First-principles data

Q: What does HISS give for a Si dangling bond (backed by two Ge and one Si) with added H near the interface of HfO2/SiO2 on Si0.75Ge0.25(001) strained to Si (in Si0.75Ge0.25, 0.6 Å from interface 4 (lower (001) face of Si0.75Ge0.25, against SiO2)) (remark: one site in one model; shallow levels aren't counted; a lower structure may be missing)?
A: The equilibrium defect charge state across the full band gap of Si0.75Ge0.25 is 0.00 e.

Task: estimate the HSE06 result for a Si dangling bond (backed by two O and one Si) with added F near the interface of SiO2 on Si0.75Ge0.25(110) strained to Si (z = 1.4 Å into amorphous SiO2, with z = 0 at interface 1) (remark: one site in one model; shallow levels aren't counted; a lower structure may be missing).
Answer: equilibrium defect charge state across the full band gap of Si0.75Ge0.25 0.00 e